Within PBEsol, Ti4CoAlN2 in P-6m2 (at 4.5 GPa) is found to have a density of electronic states g(E) within roughly 0.2 eV on either side of the Fermi level of 0.702 states/eV per atom.